First-principles data

| crystal | symmetry | case | method | remark | result |
|---|---|---|---|---|---|
| BeMg3Se2Te2 | Pmm2 | - | PBEsol | - | lowest optical phonon at the zone centre (negative if imaginary) 36.34 cm⁻¹; mean electronic relative permittivity 5.694; long-wavelength refractive index (mean over directions) 2.386 |
| MnGeSe4 | C2/m, no. 12 | - | r2SCAN | - | density of states within about 0.2 eV of the Fermi level 0.217 states/eV per atom; spin polarisation near the Fermi level 18.20 %; largest spin moment on one atom 3.261 μB |
| scheelite-type zirconium(IV) silicate | - | P = 12 GPa | HSE06 | - | change in volume -4.280 % |
| Zn3Cd3Se5Te | P3m1, no. 156 | - | PBEsol | doubtful: two programs disagree under PBEsol | hole mass (harmonic mean over directions) 0.314 m_e |
| Y3Sc3C2 | C2/m | C2/m order with 61% unlike pairs | r2SCAN+SOC | - | calculated band gap 0.00 eV |
| Ta4MoRuC2N4 | Cm | +1% biaxial strain in the (001) plane | r2SCAN | - | longest distance from Ru to its first shell of neighbours 2.559 Å; strain normal to the (001) plane -0.822 % |
| VTa3C4 | Pm-3m, no. 221 | under uniaxial strain of +1.6% in the [001] direction, other dimensions fixed | AM05 | - | density of states within about 0.2 eV of the Fermi level 0.451 states/eV per atom |
| Al4Pt3Ru | P4/mmm, no. 123 | - | HSE12s | - | volume 13.9 Å³ per atom |